DFT results

bond-switching model of amorphous SiO₂ at normal density, one CH4 molecule; r2SCAN on r2SCAN+rVV10 geometries (remark: not checked against measurements; the glass is a bond-switching model); solution energy at the lowest site (from the free gas, negative if bound, median over 5 cells): -0.05 eV